Crystal  Functional  Remark  Φ_m,eff [eV]
Ti3Ta on amorphous HfSiO4  r2SCAN meta-GGA  a learned potential made the glass; this method failed a lab check: effective work function on HfO₂  4.16